When the surface reaction SiHCl$_{3}$* → SiHCl$_{2}$* + Cl* over Si-terminated CoSi$_{2}$(111) with a preadsorbed Cl density of 9.0 per nm² (1.12 nm² cell) is calculated with harmonic transition-state theory on RPBE//rev-vdW-DF2 (remark: the surface itself rearranges; the layer rearranges into a higher form than its reference, and a lower one may exist; the barrier may be too high, as the path starts above the reactants' lowest state; the saddle has no imaginary mode on a rigid slab; may include a further rebuilding of the surface; the saddle is mainly another motion than the bond's breaking), the base-10 logarithm of the per-site reverse rate constant in s⁻¹ at 300 °C and unit coverages is 1.6.
When CH$_{3}$OH* → CH$_{3}$O* + H* on EtCp-precovered Rh(211) (1.7 EtCp/nm²) (1.78 nm² cell) is calculated with rev-vdW-DF2 (remark: this method missed its lab check on clean surfaces' barriers; the clean surface's cell may differ in width), the transition-state destabilisation relative to the clean surface, both energies referenced to the gas (positive = less stable) is 0.11 eV.
When the $\mathrm{C_{O}}$-$\mathrm{Mg_{Zr}}$ complex in m-ZrO$_{2}$ (in its lowest form at each charge) is calculated with HSE06 hybrid DFT (remark: its two charges lie on unlike sites or axes; not checked against measurements), the charge-state transition level (4+/2+) referenced to the VBM is 2.64 eV, the pressure coefficient of ε(+4/+2) − E$_{V}$ is -35 meV/GPa and the d[E$_{C}$ − ε(+4/+2)]/dP is 31 meV/GPa.
We ran r2SCAN on HSE06 geometries on the $\mathrm{Al_{Hf}}$-$\mathrm{Sc_{Hf}}$ complex in o-HfO$_{2}$ (Pca2$_{1}$) (charge -1, spin 1/2, about C1 symmetry, nucleus: O with 1 Al at 1.91 Å, 1 Hf at 2.29 Å and 1 Sc at 2.57 Å, with the most spin) (remark: this charge is never the stable one; the electron may be partly the host's own) and found that its electric quadrupole interaction constant eQV_zz/h of O-17 is -11.3 MHz and its local spin population from Voronoi analysis is 0.707 electrons.